DFT results

N1 Ti2 in No. 136, C interstitial migration, at rest C takes a site of N and pushes that atom out, in the slowest direction, within the (001) plane by r2SCAN+rVV10 + harmonic transition-state theory on rescaled r2SCAN geometries and vibrations (remark: not checked against measurements; the lowest interstitial has a host atom off its site, which may take a high barrier to reach; in the undisturbed crystal it would dissolve less, bind to vacancies much more strongly and perhaps move faster; reaching this path from the most stable site may cost more) → log10 of the diffusion coefficient in m²/s at 100 °C -46.9, log10 of the diffusion coefficient in m²/s at 400 °C -29.4, log10 of the diffusion coefficient in m²/s at 800 °C -21.4, Arrhenius activation energy Ea of diffusion at 400 °C 2.90 eV, log10 D0 (D0 in m²/s, T = 400 °C) -7.7